Task: estimate the RPBE + dilute-defect thermodynamics with r2SCAN vibrations result for a native Si interstitial (Si_i) in molybdenum disilicide (I4/mmm) (in an interstitial hole (non-split), lowest formation energy among the sites found) (remark: not checked against measurements; may not be converged with the cell's size).
Answer: lg cd at thermal equilibrium, 400 °C, stoichiometric material, cd per lattice site -34.0, log10 of the equilibrium defect concentration per lattice site at 400 °C with 0.2 at.% excess Mo -43.7 and log10 of the equilibrium defect concentration per lattice site at 400 °C with 0.2 at.% excess Si -27.6